Simulation summary

| Crystal | Symmetry | Case | Theory | Result |
|---|---|---|---|---|
| CaLaPdAu | - | (110) film, about 10 Å thick, with Cu for the outermost Au | SOGGA | density of states N(E) averaged over approximately EF ± 0.2 eV 0.792 states/eV per atom |
| tetragonal Ti₂Zr₃Mg(110) | P4/mmm | 4.3 Å film | LDA | density of states N(E) averaged over approximately EF ± 0.2 eV 1.190 states/eV per atom |
| tetragonal Pt₄Fe(110) | I4/m | 4.3 Å film | HSE06 | density of states N(E) averaged over approximately EF ± 0.2 eV 0.626 states/eV per atom; spin polarization P close to the Fermi level -47.84 %; maximum local spin moment 3.655 Bohr magnetons |
| ScPtNiGa | P63mc | (11-20) surface, 10.4 Å film | HSE06 | density of states N(E) averaged over approximately EF ± 0.2 eV 0.439 states/eV per atom |
| CoNbGe2 | P4/nmm | (100) surface, 7.4 Å film | PBEsol | density of states N(E) averaged over approximately EF ± 0.2 eV 0.659 states/eV per atom |
| tetragonal Cu₃Ag₇(110) | P4/mmm | 8.1 Å film | HSE06 | density of states N(E) averaged over approximately EF ± 0.2 eV 0.257 states/eV per atom |
| Zr3MoC2N2 | Cm | - | rev-vdW-DF2 | density of states N(E) averaged over approximately EF ± 0.2 eV 0.411 states/eV per atom |
| tetragonal CuNiPtTa(100) | I4̄m2 | 3.8 Å film | GAM | density of states N(E) averaged over approximately EF ± 0.2 eV 0.441 states/eV per atom |
| orthorhombic MoNb₃CN₂ | Immm | - | WC | density of states N(E) averaged over approximately EF ± 0.2 eV 0.401 states/eV per atom |
| güggenite (Cu₂MgO₃) | - | (010) surface, 18.7 Å film | r2SCAN | density of states N(E) averaged over approximately EF ± 0.2 eV 0.441 states/eV per atom |
| tetragonal CuFe₂Hf₃(110) | P4/mmm | 10.9 Å film | HSE06 | density of states N(E) averaged over approximately EF ± 0.2 eV 0.550 states/eV per atom |
| tetragonal Sn₂AuPdSr(100) | P4/nmm | 7.0 Å film | PBEsol | density of states N(E) averaged over approximately EF ± 0.2 eV 0.502 states/eV per atom |